Calculated properties

TiRh2(010) surface (Cmmm, orthorhombic) (t_film = 11.8 Å) was studied in PBEsol, where its surface energy γ equals 2.7 J/m².
RhAsTe(001) surface (P213, cubic) (t_film = 9.2 Å) was studied in SevenNet-0+D3(BJ) (machine-learned potential), where its surface energy γ equals 1.1 J/m².
Within TASK, Mo2S2SeTe (Pm, monoclinic) is found to have a hole eff. mass (directional harmonic avg.) of 1.016 m_0.
Within PET-OMat-S (machine-learned potential), CuSbTe (Pnma, orthorhombic) is found to have a V/N of 29 Å^3/atom.
Within PBEsol, RhPt2Cu4Ni (I4/mmm, tetragonal) is found to have a ΔH_f of 0.0 eV/atom.
Within r2SCAN, N substituting for C in Mn2ZnC (R-3m) (1 in 7) is found to have a density of states within about 0.4 eV of the Fermi energy of 0.449 states/eV per atom, a spin polarization near the Fermi level of -28.06 % and a largest local spin magnetic moment μ_spin of 2.628 μ_B.
Within LDA (VWN), alpha-SnO is found to have a density of states within about 0.4 eV of the Fermi energy of 0.054 states/eV per atom.
Within TM, Sn2GeSi3C2 (Pmm2, orthorhombic) (remark: doubtful: it includes the strain energy of another functional's geometry) is found to have a mixing energy relative to Ge3Si3C2 and Sn3Si3C2 in the Pmm2 structure of 57.44 meV/atom.
Within optB88-vdW, Pb3CdS4(100) surface (Imm2, orthorhombic) (t_film = 8.1 Å) is found to have a computed lowest direct bandgap of 1.499 eV.
A neutral vacancy on the Sr sublattice (VSr) in Sr3SbBr3 (Pm-3m, cubic) (28-atom host supercell, chemical potentials taken from the elemental phases) was studied in r2SCAN+D3(BJ) (remark: doubtful: it includes the strain energy of another functional's geometry), where its ΔE_f equals 5.2 eV.
In3Al2Sb5 (Cm, monoclinic) was studied in r2SCAN, where its cell length a equals 7.834 Å, its b equals 22.61 Å and its lattice constant c equals 4.531 Å.
N substituting for C in Ni6In2C (P4/mmm) (1 in 4) was studied in r2SCAN+rVV10, where its density of states within about 0.4 eV of the Fermi energy equals 0.651 states/eV per atom.